Computed values

According to r2SCAN meta-GGA, YRu2GeSi in I4mm has a CIE 1976 lightness of 73, a redness (a*) of -1, a CIELAB yellow-blue coordinate b* of 8 and a C* value in CIELAB color space of 8. According to r2SCAN meta-GGA, La2Ag3AuZn4 in P-4m2 has a CIE 1976 lightness of 86, a redness (a*) of -3, a CIELAB yellow-blue coordinate b* of 5 and a C* value in CIELAB color space of 6. At the r2SCAN meta-GGA level, Rh2CuZn6 in C2/m shows a CIE 1976 lightness of 80, a redness (a*) of 0.00, a CIELAB yellow-blue coordinate b* of 7 and a C* value in CIELAB color space of 7. At the r2SCAN meta-GGA level, Pd4CuSb in C2/m shows a CIE 1976 lightness of 81, a redness (a*) of 1, a CIELAB yellow-blue coordinate b* of 5 and a C* value in CIELAB color space of 5. According to r2SCAN meta-GGA, Sc4Pd5Cu in P4/mmm has a CIE 1976 lightness of 71, a redness (a*) of 4, a CIELAB yellow-blue coordinate b* of 9 and a C* value in CIELAB color space of 10. According to r2SCAN meta-GGA, YPdAuIn in F-43m has a CIE 1976 lightness of 84, a redness (a*) of -3, a CIELAB yellow-blue coordinate b* of 37 and a C* value in CIELAB color space of 38. At the r2SCAN meta-GGA level, Ag4TeS4 in I4/m shows a CIE 1976 lightness of 57, a redness (a*) of 1, a CIELAB yellow-blue coordinate b* of -3 and a C* value in CIELAB color space of 3. At the r2SCAN meta-GGA level, MoNi3Zn2 in P4/mmm shows a CIE 1976 lightness of 81, a redness (a*) of 1, a CIELAB yellow-blue coordinate b* of 7 and a C* value in CIELAB color space of 7. According to r2SCAN meta-GGA, La3Pt8Al in R3m has a CIE 1976 lightness of 78, a redness (a*) of -3, a CIELAB yellow-blue coordinate b* of 1 and a C* value in CIELAB color space of 3. At the r2SCAN meta-GGA level, MgPd5S in P4/mmm shows a CIE 1976 lightness of 82, a redness (a*) of 3, a CIELAB yellow-blue coordinate b* of 6 and a C* value in CIELAB color space of 7. According to r2SCAN meta-GGA, Mg13Ag3 in P-6m2 has a CIE 1976 lightness of 94, a redness (a*) of -1, a CIELAB yellow-blue coordinate b* of -1 and a C* value in CIELAB color space of 2. At the r2SCAN meta-GGA level, Ba4CaMg5 in P4/mmm shows a CIE 1976 lightness of 79, a redness (a*) of -4, a CIELAB yellow-blue coordinate b* of 1 and a C* value in CIELAB color space of 4. At the r2SCAN meta-GGA level, Hf2NiSi2 in P4/mbm shows a CIE 1976 lightness of 76, a redness (a*) of 3, a CIELAB yellow-blue coordinate b* of 4 and a C* value in CIELAB color space of 5. At the r2SCAN meta-GGA level, Ni7GaB2 in I4/mmm shows a CIE 1976 lightness of 81, a redness (a*) of 0.00, a CIELAB yellow-blue coordinate b* of 3 and a C* value in CIELAB color space of 3. At the r2SCAN+rVV10 level, BaGaBi2 in P4/mmm shows a CIE 1976 lightness of 87, a redness (a*) of 0.00, a CIELAB yellow-blue coordinate b* of 2 and a C* value in CIELAB color space of 2. At the r2SCAN meta-GGA level, Ba2PdAl4Si3 in P-4m2 shows a CIE 1976 lightness of 75, a redness (a*) of 2, a CIELAB yellow-blue coordinate b* of -5 and a C* value in CIELAB color space of 5. According to r2SCAN+rVV10, La4YBi5 in I4/m has a CIE 1976 lightness of 69, a redness (a*) of 0.00, a CIELAB yellow-blue coordinate b* of -1 and a C* value in CIELAB color space of 1. According to r2SCAN meta-GGA, CuPt4Se8 in F-43m has a CIE 1976 lightness of 73, a redness (a*) of -2, a CIELAB yellow-blue coordinate b* of -4 and a C* value in CIELAB color space of 5. According to r2SCAN meta-GGA, HfZrRhZn in P4mm has a CIE 1976 lightness of 79, a redness (a*) of -2, a CIELAB yellow-blue coordinate b* of 6 and a C* value in CIELAB color space of 6. At the r2SCAN meta-GGA level, Ti6NbMn2 in C2/m shows a CIE 1976 lightness of 80, a redness (a*) of 1, a CIELAB yellow-blue coordinate b* of -1 and a C* value in CIELAB color space of 1. According to r2SCAN meta-GGA, Hf2VPt in P4/mmm has a CIE 1976 lightness of 78, a redness (a*) of -3, a CIELAB yellow-blue coordinate b* of 7 and a C* value in CIELAB color space of 8. At the r2SCAN meta-GGA level, ErNiGa4 in Cmcm shows a CIE 1976 lightness of 82, a redness (a*) of 1, a CIELAB yellow-blue coordinate b* of 0.00 and a C* value in CIELAB color space of 1. According to r2SCAN meta-GGA, Ca3In2Ga4 in C2/m has a CIE 1976 lightness of 81, a redness (a*) of 0.00, a CIELAB yellow-blue coordinate b* of 0.00 and a C* value in CIELAB color space of 0.00. At the r2SCAN meta-GGA level, C15 ScIr2 in Fd-3m shows a CIE 1976 lightness of 88, a redness (a*) of -2, a CIELAB yellow-blue coordinate b* of 0.00 and a C* value in CIELAB color space of 2.